Within DD-PBE0 + transition-state theory with r²SCAN prefactors, an O vacancy in amorphous In2O3 (180-atom sample no. 6) (remark: a learned potential made the glass; not checked against measurements; corrected for the glass's own relaxation) is found to have an activation energy of diffusion for the defect in the +2 charge state, 100–400 °C of 1.28 eV and a base-10 logarithm of the diffusivity prefactor D0 in cm²/s in the +2 charge state, 100–400 °C of 0.4. Within PBEsol ΔSCF on r²SCAN+rVV10 geometries, a surface Hf atom (bonded to 6 O, and to Br of the adsorbate; 1.6 Å below the adsorbate-free surface's top heavy atom; one of 3 alike) beside reacted SiBr4 (split into Br3Si (on Hf and O) and Br (on Hf)) on hydroxylated monoclinic HfO2(-111), with 2.3 terminal OH and 2.3 bridging OH per nm² (coverage 0.76 per nm²) (remark: its lab check passed, but had no case like this; other products may be lower; less sure for a transition metal in a compound) is found to have a ΔBE(Hf 4f7/2) vs. the substrate peak of 0.25 eV.